Simulation summary

We ran r2SCAN on the V-Ni-Au compound V₂NiAu (space group P4/mmm) and found that its mean Bader charge (V) is 0.87 e, its mean Bader charge (Ni) is -0.40 e and its mean Bader charge (Au) is -1.33 e.
When Li3Co9O16 (space group P1) is calculated with r2SCAN+U, the mean Bader charge (Li) is 0.90 e, the mean Bader charge (Co) is 1.55 e and the mean Bader charge (O) is -1.04 e.
We ran r2SCAN on the Ti-Nb-Mo compound Ti₂NbMo₂ (space group R-3m) and found that its mean Bader charge (Ti) is 1.06 e, its mean Bader charge (Nb) is 0.18 e and its mean Bader charge (Mo) is -1.15 e.
We ran r2SCAN on Y3Cu2Au (space group P-3m1) and found that its mean Bader charge (Y) is 1.59 e, its mean Bader charge (Cu) is -1.37 e and its mean Bader charge (Au) is -2.03 e.
When the cerium yttrium nitride Ce₃Y₅N₈ (space group R-3m) is calculated with r2SCAN, the mean Bader charge (Ce) is 1.81 e, the mean Bader charge (Y) is 1.93 e and the mean Bader charge (N) is -1.88 e.
We ran r2SCAN on the Sc-Ta-Ir compound Sc₃TaIr₄ (space group I4/mmm) and found that its mean Bader charge (Sc) is 1.63 e, its mean Bader charge (Ta) is 1.55 e and its mean Bader charge (Ir) is -1.61 e.
We ran r2SCAN on the cesium copper selenide CsCu₂Se₂ (space group I4/mmm) and found that its mean Bader charge (Cs) is 0.78 e, its mean Bader charge (Cu) is 0.45 e and its mean Bader charge (Se) is -0.84 e.
When the La-Zn-Al compound La₃Zn₉Al₂ (space group Immm) is calculated with r2SCAN, the mean Bader charge (La) is 1.36 e, the mean Bader charge (Zn) is -0.54 e and the mean Bader charge (Al) is 0.41 e.
When the cerium gold silicide CeAu₄Si₂ (space group Cmmm) is calculated with r2SCAN, the mean Bader charge (Ce) is 1.65 e, the mean Bader charge (Au) is -0.61 e and the mean Bader charge (Si) is 0.41 e.
We ran r2SCAN on the yttrium scandium hafnium phosphide YScHf₂P₄ (space group P2/m) and found that its mean Bader charge (Y) is 1.76 e, its mean Bader charge (Sc) is 1.67 e, its mean Bader charge (Hf) is 1.87 e and its mean Bader charge (P) is -1.79 e.
When niobium diselenide (space group P6₃mc) is calculated with r2SCAN+rVV10, the mean Bader charge (Nb) is 1.53 e and the mean Bader charge (Se) is -0.77 e.
When the Sc-Mg-Au compound ScMg₈Au₆ (space group R-3) is calculated with r2SCAN, the mean Bader charge (Sc) is 1.62 e, the mean Bader charge (Mg) is 1.55 e and the mean Bader charge (Au) is -2.33 e.